film of zinc-blende ZnTe (100) on cubic InAs (100), coincidence cell 3 / r2SCAN+rVV10 (remark: this method missed its lab check) / conduction offset (film less substrate): 1.81 eV
film of cubic AlP (110) on cubic AlAs (110) / r2SCAN+rVV10 with dielectric-dependent hybrid r2SCAN band edges (remark: this method missed its lab check) / conduction offset (film less substrate): -0.41 eV
film of cubic AlP (110) on tetragonal CuInS2 (110) / r2SCAN+rVV10 with dielectric-dependent hybrid r2SCAN band edges (remark: this method missed its lab check) / conduction offset (film less substrate): 0.76 eV
film of cubic InP (110) on cubic InAs (110) / r2SCAN+rVV10 with HSE06 band edges (remark: this method missed its lab check) / conduction offset (film less substrate): 0.64 eV; vs expt.: the interface of InP with InAs: conduction band offset 0.5 eV (InP's edge is the higher)
film of cubic BeSe (110) on tetragonal CuAlS2 (110) / HSE06 (remark: this method missed its lab check) / conduction offset (film less substrate): 0.07 eV
F-43m ZnTe(110) on I-42d CuGaTe2(110) / r2SCAN+rVV10 with dielectric-dependent hybrid r2SCAN band edges (remark: this method missed its lab check) / conduction offset (film less substrate): 0.55 eV
film of hexagonal GaN (11-20) on rhombohedral Bi2Te3 (0001) / r2SCAN+rVV10 with HSE06 band edges (remark: this method missed its lab check) / conduction offset (film less substrate): 2.34 eV
film of chalcopyrite CuInTe2 (110) on tetragonal CuGaTe2 (110) / r2SCAN+rVV10 (remark: this method missed its lab check) / conduction offset (film less substrate): -0.36 eV
F-43m CdSe(100) on F-43m InP(100), fit 2 / r2SCAN+rVV10 with HSE06 band edges (remark: this method missed its lab check) / conduction offset (film less substrate): -0.11 eV
film of cubic Si (110) on cubic AlP (110) / r2SCAN+rVV10 with HSE06 band edges (remark: this method missed its lab check) / conduction offset (film less substrate): -0.02 eV
film of cubic GaAs (110) on tetragonal CuInS2 (110) / HSE06 (remark: this method missed its lab check) / conduction offset (film less substrate): 0.66 eV
film of zinc-blende ZnTe (110) on cubic InP (110) / r2SCAN+rVV10 with HSE06 band edges (remark: this method missed its lab check) / conduction offset (film less substrate): 0.94 eV
P63mc ZnO(0001)A on Fd-3m Si(111), fit 2 / r2SCAN+rVV10 (remark: this method missed its lab check) / conduction offset (film less substrate): 0.05 eV
Pnma SnS(100) on P42/mnm SnO2(110) / r2SCAN+rVV10 (remark: this method missed its lab check) / conduction offset (film less substrate): 1.14 eV
F-43m InAs(110) on F-43m CdS(110) / r2SCAN+rVV10 (remark: this method missed its lab check) / conduction offset (film less substrate): -0.31 eV
film of zinc-blende BeTe (110) on cubic AlAs (110) / r2SCAN+rVV10 with HSE06 band edges (remark: this method missed its lab check) / conduction offset (film less substrate): 0.64 eV
film of cubic AlAs (110) on tetragonal CuAlSe2 (110) / HSE06 (remark: this method missed its lab check) / conduction offset (film less substrate): -0.09 eV
film of cubic Si (110) on cubic GaP (110) / r2SCAN+rVV10 (remark: this method missed its lab check) / conduction offset (film less substrate): -0.68 eV; vs expt.: the interface of GaP with Si: conduction band offset 0.1 eV (in size, film, (111) face, MBE-grown Si/GaP(111) heterojunction, C-V profiling)
film of cubic InP (110) on cubic GaSb (110) / HSE06 (remark: this method missed its lab check) / conduction offset (film less substrate): -0.34 eV
I-42d CuGaSe2(110) on F-43m GaAs(110) / r2SCAN+rVV10 (remark: this method missed its lab check) / conduction offset (film less substrate): -0.26 eV
F-43m AlSb(110) on I-42d CuGaTe2(110) / r2SCAN+rVV10 (remark: this method missed its lab check) / conduction offset (film less substrate): 0.50 eV
F-43m AlSb(110) on F-43m InP(110) / r2SCAN+rVV10 with dielectric-dependent hybrid r2SCAN band edges (remark: this method missed its lab check) / conduction offset (film less substrate): 0.89 eV
film of cubic ZnSe (110) on cubic GaAs (110) / r2SCAN+rVV10 (remark: this method missed its lab check) / conduction offset (film less substrate): 0.00 eV; vs expt.: the interface of GaAs with ZnSe: conduction band offset 0.05 eV (in size, crystalline ZnSe on GaAs(100), photoemission)
F-43m GaSb(100) on F-43m InAs(100), fit 3 / r2SCAN+rVV10 with dielectric-dependent hybrid r2SCAN band edges (remark: this method missed its lab check) / conduction offset (film less substrate): 0.86 eV; vs expt.: the interface of GaSb with InAs: conduction band offset 0.92 eV (in size)
film of cubic InSb (100) on cubic CdTe (100), coincidence cell 2 / r2SCAN+rVV10 with dielectric-dependent hybrid r2SCAN band edges (remark: this method missed its lab check) / conduction offset (film less substrate): -0.92 eV
film of cubic ZnS (110) on cubic AlP (110) / HSE06 (remark: this method missed its lab check) / conduction offset (film less substrate): 0.43 eV
film of cubic AlP (110) on cubic Ge (110) / r2SCAN+rVV10 (remark: this method missed its lab check) / conduction offset (film less substrate): -0.27 eV
film of cubic InP (110) on cubic CdS (110) / r2SCAN+rVV10 (remark: this method missed its lab check) / conduction offset (film less substrate): 0.30 eV; vs expt.: the interface of InP with CdS: conduction band offset 0.3 eV (in size, (100) face, crystalline CdS on InP(100), photoemission)
F-43m CdS(110) on F-43m CdSe(110) / r2SCAN+rVV10 with dielectric-dependent hybrid r2SCAN band edges (remark: this method missed its lab check) / conduction offset (film less substrate): 0.20 eV
film of pyrite-type PtAs2 (110) on cubic RbGeI3 (110) / r2SCAN+rVV10 with HSE06 band edges / conduction offset (film less substrate): -0.93 eV
I-42d CuAlTe2(110) on I-42d CuInSe2(110) / r2SCAN+rVV10 with HSE06 band edges (remark: this method missed its lab check) / conduction offset (film less substrate): 1.62 eV